Simulation summary

Q: What does r2SCAN give for a neutral vacant Si site (5-fold site) in MgNiSi3 (space group I4mm) (supercell of 25 atoms)?
A: The average outward relaxation of the first-neighbor shell around the defect is -0.041 Å and the max. displacement of host atoms is 0.228 Å.

Task: estimate the r2SCAN result for a neutral Sb-on-Sc antisite defect (12-fold site) in Sc6WSb2 (space group P31m) (supercell of 27 atoms).
Answer: average outward relaxation of the first-neighbor shell around the defect 0.001 Å and max. displacement of host atoms 0.167 Å

Q: What does r2SCAN give for a neutral Ru-on-Ni antisite defect (site 2 of 3) in Nb2Ru3Ni3Al4 (space group P1) (supercell of 36 atoms) (remark: doubtful: a label or description may not fit the structure that was computed)?
A: The average outward relaxation of the first-neighbor shell around the defect is 0.015 Å.

Q: What does r2SCAN give for a neutral Al vacancy (next to 6 Al, 2 Pt and 6 Rh) in Rh5PtAl6 (space group Cmmm) (36-atom cell)?
A: The average outward relaxation of the first-neighbor shell around the defect is -0.014 Å and the max. displacement of host atoms is 0.070 Å.

Q: What does r2SCAN give for a neutral Pd vacancy in Pt3Pd2Zn4 (space group P-3m1) (36-atom cell)?
A: The average outward relaxation of the first-neighbor shell around the defect is -0.042 Å and the max. displacement of host atoms is 0.117 Å.

Q: What does r2SCAN give for a neutral vacant Rh site (site 2 of 2) in NbMnRh6 (space group P4/mmm) (supercell of 32 atoms)?
A: The average outward relaxation of the first-neighbor shell around the defect is -0.022 Å and the max. displacement of host atoms is 0.087 Å.

Task: estimate the r2SCAN result for a neutral Si-on-W antisite (3-fold site) in WTi2C2Si (space group P3m1) (48-atom cell).
Answer: average outward relaxation of the first-neighbor shell around the defect -0.177 Å and max. displacement of host atoms 0.506 Å

Q: What does HSE06 give for a neutral Ga-on-In antisite defect in InGa3P4 (space group P-4m2) (supercell of 32 atoms)?
A: The average outward relaxation of the first-neighbor shell around the defect is -0.130 Å and the max. displacement of host atoms is 0.131 Å.

Task: estimate the PBEsol result for a neutral vacant In site (site 3 of 4) in In4Al4P7As (space group Pm) (supercell of 32 atoms).
Answer: average outward relaxation of the first-neighbor shell around the defect -0.165 Å and max. displacement of host atoms 0.403 Å

Task: estimate the r2SCAN result for a neutral vacant P site (9-fold site) in ZrFe6P4 (space group P-6m2) (supercell of 33 atoms) (remark: doubtful).
Answer: average outward relaxation of the first-neighbor shell around the defect -0.171 Å and max. displacement of host atoms 0.279 Å

Q: What does HSE06 give for a neutral O vacancy (site 6 of 8) in HfSn2GeO8 (space group Cm) (36-atom cell)?
A: The average outward relaxation of the first-neighbor shell around the defect is -0.019 Å and the max. displacement of host atoms is 0.298 Å.

Task: estimate the r2SCAN result for a neutral vacant Ba site in Ba4GeP (space group P4/mmm) (supercell of 24 atoms).
Answer: average outward relaxation of the first-neighbor shell around the defect -0.151 Å and max. displacement of host atoms 0.404 Å

Q: What does r2SCAN give for a neutral Zn vacancy in ZrPd6Zn (space group P4/mmm) (32-atom cell)?
A: The average outward relaxation of the first-neighbor shell around the defect is 0.007 Å and the max. displacement of host atoms is 0.050 Å.

Q: What does PBEsol give for a neutral vacant Ga site (5-fold site) in NdGa6 (space group P4/nbm) (supercell of 28 atoms)?
A: The average outward relaxation of the first-neighbor shell around the defect is -0.475 Å and the max. displacement of host atoms is 0.646 Å.

Task: estimate the PBEsol result for a neutral Zn-on-Bi antisite defect (site 2 of 3) in La4Zn3Bi8 (space group Fmm2) (supercell of 30 atoms).
Answer: average outward relaxation of the first-neighbor shell around the defect -0.032 Å and max. displacement of host atoms 0.144 Å

Task: estimate the HSE06 result for a neutral Te vacancy (site 3 of 4) in MgCd6Se3Te4 (space group R3m) (42-atom cell).
Answer: average outward relaxation of the first-neighbor shell around the defect -0.162 Å and max. displacement of host atoms 1.267 Å